Computed values

We ran SevenNet-l3i5 (machine-learned potential) on NiWSe4 (space group P2/c, no. 13) (+0.75% uniaxial strain along [100]) and found that its energy relative to the unstrained cell is 0.193 meV/atom and its uniaxial stress, positive in tension is 0.430 GPa.
We ran PET-OMat-S (machine-learned potential) on Ru9Al (space group P-6m2, no. 187) (-1% biaxial strain in the (11-20) plane) and found that its energy relative to the unstrained cell is 4.985 meV/atom and its mean in-plane stress, positive in tension is -5.845 GPa.
When ordered In0.8Ga0.2N (space group I4/m, no. 87) (+1.6% uniaxial strain along [100]) is calculated with DFT-r2SCAN, the energy relative to the unstrained cell is 2.043 meV/atom and the uniaxial stress, positive in tension is 3.501 GPa.
We ran vdW-DF on tetragonal SrWO4 (+1.5% shear strain between [001] and [100]) and found that its energy relative to the unstrained cell is 0.347 meV/atom and its shear stress is 0.477 GPa.